DFT results

We ran HSE06 on MgCd2HgO4 [Cmmm] (remark: doubtful: the cell and its end members may not have kept one structure) and found that its energy of mixing from MgCd3O4 and MgHg3O4 in the Cmmm structure is -6.258 meV/atom.